Fe2GaB2 [Cmmm] was studied in DFT-r2SCAN, where its E<sub>form</sub> equals -0.14 eV atom⁻¹.